{"compound": "ullmannite-type IrSbSe", "method": "r2SCAN+rVV10", "modulus of rigidity [GPa]": 92, "tensile modulus [GPa]": 229}